With optB88-vdW//rev-vdW-DF2, we obtain for the reaction CHCHCCH* → CHCCHC* + H* on Ru(10-11) (remark: not checked against measurements) a reaction energy with each species adsorbed separately of -0.21 eV.